Computed values

TiNi2Al5 in I4/mmm, no. 139, neutral He(i), 32-atom supercell, elemental reference states; HSE06 hybrid DFT (remark: doubtful: it includes the strain energy of another functional's geometry); formation energy E_f 5.14 eV
Mg4PdAg2 in R-3m; r2SCAN+SOC; DOS near EF (about ±0.4 eV) 0.311 states/eV per atom
ScCrO4 (110) surface in I4_1/amd, no. 141, 9.5 Å slab; TASK; total magnetic moment per atom 0.17 Bohr magnetons per atom
FeCo4Ni in P3m1, (11-20) surface, 4.9 Å film; r2SCAN meta-GGA (remark: doubtful: the cells may differ in a second way, such as a distortion that only some of them made, so their differences needn't come from the stated change); surface energy per unit area 2.39 J/m^2
CeMo2CSi2 in P4/mmm, neutral Si vacancy, 24-atom cell, from the pure elements; PET-OMat-S (machine-learned potential); formation energy E_f 2.10 eV
V2SeS3H2 in Pm, no. 6; DFT-LDA; computed band gap Eg 0.77 eV
Sc10As3Se3 in P-62m, no. 189; r2SCAN meta-GGA; a-axis lattice constant 7.993 angstrom; c lattice constant 5.571 angstrom
Ti2Ru3RhAl2 in Pmm2, no. 25; HSE06 hybrid DFT; DOS near EF (about ±0.4 eV) 0.252 states/eV per atom
YZrMo4 in F-43m, no. 216; rev-vdW-DF2; DOS near EF (about ±0.4 eV) 0.902 states/eV per atom
Ti2Ni2Sn in P4_2/mnm, no. 136; MACE-MPA-0 (machine-learned potential); second-order elastic constant C44 52.63 GPa; ν_VRH 0.324; longitudinal wave velocity of the polycrystalline aggregate 5.343 km/s; transverse wave speed cT in a polycrystalline solid 2.729 km/s; Debye temperature ΘD from the average sound velocity 370.2 K
Mg8LaZn4 in C2/m, no. 12, Al(Mg) (12-fold site), 1 out of 16; MS0; DOS near EF (about ±0.4 eV) 0.350 states/eV per atom
MnAl (101) surface in P4/mmm, no. 123, 8.5 Å slab; r2SCAN meta-GGA; DOS near EF (about ±0.2 eV) 0.553 states/eV per atom; spin polarisation near the Fermi level -37.66 %; largest on-site spin moment 3.341 μB
W2Mo4C5Si in P3m1; r2SCAN meta-GGA; DOS near EF (about ±0.4 eV) 0.321 states/eV per atom
Mg4Pd2Ag3 (10-10) surface in P-3m1, no. 164, 15.6 Å slab; AM05; DOS near EF (about ±0.2 eV) 0.369 states/eV per atom
Zn2SiO4-V, Cu(Zn) (site 2 of 3), 1 out of 8; BEEF-vdW (remark: doubtful); computed largest eigenvalue gap in the neighborhood of the Fermi level 1.508 eV [measured: undoped Zn2SiO4 (willemite, R-3): band gap = 5.4 eV]
NbIr in Pmma, Au substituting for Nb (site 2 of 2), 1 in 12; r2SCAN meta-GGA; substitutional energy 1.24 eV
CoAg (10-10) surface in P-3m1, no. 164, 4.7 Å slab; r2SCAN+rVV10; total magnetic moment per atom 0.97 Bohr magnetons per atom
Ga3AlPAs3 (11-20) surface in P3m1, no. 156, 5.9 Å slab; DFT (PBEsol); conduction band minimum below the vacuum level 4.60 eV
Zr2PtSi2 in Immm; PET-MAD-S 1.6 (machine-learned potential); average volume per atom 16.9 Å3/atom
Ti5GeSb2 in C2/c, no. 15, Si(Ge), 1 out of 4; r2SCAN meta-GGA; substitutional energy -0.31 eV
Nb4GeSe8 in C2/m, no. 12, 2D sheet, 1 monolayer; vdW-DF2; work function φ 5.67 eV
V9Mo2 in C2/m, no. 12; PET-OMat-S (machine-learned potential); G_Hill 23.13 GPa; Young's modulus (Voigt–Reuss–Hill average) 66.54 GPa; ν_VRH 0.439; longitudinal wave velocity of the polycrystalline aggregate 5.466 km/s; transverse wave speed cT in a polycrystalline solid 1.805 km/s; Debye temperature ΘD from the average sound velocity 254.8 K
Mg2YNi (001) surface in Cmcm, no. 63, 12.3 Å slab; DFT-LDA; work function φ 3.40 eV
Sc2FeCo3 in R-3m, no. 166, Ti(Sc), 1 out of 8; r2SCAN+rVV10 (remark: doubtful); DOS near EF (about ±0.4 eV) 0.714 states/eV per atom; spin polarisation near the Fermi level -40.38 %; M_tot per cell 19.49 μB; largest on-site spin moment 2.600 μB
Ba2Sb2O7 in Cmcm; r2SCAN meta-GGA; D_calc 6.316 g/cm3; average nearest-neighbor distance ⟨dNN⟩ 2.088 angstrom; a-axis lattice constant 4.065 angstrom; lattice constant b 27.90 angstrom; c lattice constant 5.843 angstrom; average distance between Ba and its 6 nearest neighbours 2.702 angstrom
SrCaSb (100) surface in I4/mmm, no. 139, 4.8 Å slab; r2SCAN meta-GGA; average nearest-neighbor distance ⟨dNN⟩ 3.213 angstrom; separation of the film's two opposite outermost atomic planes 3.998 angstrom; shortest interatomic contact 3.180 angstrom
BaPtAuAs2 in P4/nmm, no. 129, neutral Pt(As) (5-fold site), 30-atom supercell, elemental reference states; DFT (PBEsol); formation energy E_f 1.54 eV
BaSn5Te6 in C2/m, no. 12; DFT (PBEsol); G_Hill 21.93 GPa; Young's modulus (Voigt–Reuss–Hill average) 56.15 GPa; ν_VRH 0.280; longitudinal wave velocity of the polycrystalline aggregate 3.385 km/s; transverse wave speed cT in a polycrystalline solid 1.871 km/s
CaMgGe in P4/nmm, no. 129, neutral Ge(i), 48-atom supercell, elemental reference states; r2SCAN+rVV10; formation energy E_f 1.65 eV
ordered Ba0.5Ca0.5Au (110) surface in P4/mmm, no. 123, 8.0 Å slab; HSE06 hybrid DFT; DOS near EF (about ±0.2 eV) 0.591 states/eV per atom
SrRh2 (10-10) surface in P6_3/mmc, no. 194, 4.7 Å slab; r2SCAN+SOC (remark: doubtful: it includes the strain energy of another functional's geometry); surface energy per unit area 1.11 J/m^2
Pt4Pd5Zn4 in I4/m, (110) surface, 6.8 Å film; HSE06 hybrid DFT; computed band gap Eg 0.00 eV